rock-salt SrO (space group Fm-3m), neutral Sr interstitial, 32-atom cell | r²SCAN (remark: doubtful) | net spin moment of the cell 0.432 μB | largest spin moment on one atom 0.024 μB
Ba2ZrSnO6 (space group P4/mmm, tetragonal) | GGA-PBEsol | mean electronic relative permittivity 4.701 | long-wavelength refractive index (mean over directions) 2.168 | birefringence (extraordinary less ordinary index) -0.006
Cs2NiO2 (space group I4/mmm, tetragonal), (110) surface, thickness t = 9.2 Å | GGA-PBEsol | surface energy 0.16 J/m2
chalcopyrite magnesium silicon nitride, (110) surface, thickness t = 4.9 Å | GGA-PBEsol | ionization potential 5.06 eV
chalcopyrite copper indium diselenide (space group I-42d, tetragonal), (110) surface, thickness t = 4.1 Å | PET-OMAD-S (machine-learned potential) | surface energy 0.34 J/m2
LiAl (space group I41/amd), Mg substituting for Li, under -0.75% of biaxial strain in the (001) plane, 1 in 16 | r²SCAN | density of states within about 0.4 eV of the Fermi level 0.187 states/eV per atom
Y4Ti3SnO14 (space group R-3m) | GGA-PBE (remark: doubtful) | hole mass (harmonic mean over directions) 1.562 m_e
CuPt-ordered InGaSb2, (11-20) surface, thickness t = 8.9 Å | vdW-DF-cx | electron affinity 3.79 eV
Cu2Al3 (space group R-3m, rhombohedral), (10-11) surface, thickness t = 9.8 Å | GGA-PBE | mean distance to the nearest neighbour 2.525 Å | distance between the film's outermost nuclei 8.454 Å | shortest distance between two atoms 2.454 Å
TaNbC2 (space group R-3m), (10-10) surface, 5.5 Å film | GGA-PBE | density of states within about 0.2 eV of the Fermi level 0.385 states/eV per atom
ScAlN2 (space group R-3m, rhombohedral), (10-10) surface, thickness t = 4.4 Å | GGA-PBEsol | mean distance to the nearest neighbour 1.932 Å | distance between the film's outermost nuclei 3.938 Å | shortest distance between two atoms 1.773 Å
Hf2CN (space group R-3m, rhombohedral) | r²SCAN | density of states within about 0.4 eV of the Fermi level 0.203 states/eV per atom